Computed values

1. volume diffusion of platinum in copper: PBEsol (remark: the same calculation in r2SCAN missed its lab check) E$_{m}$ of the substitutional Pt–Cu vacancy pair 1.21 eV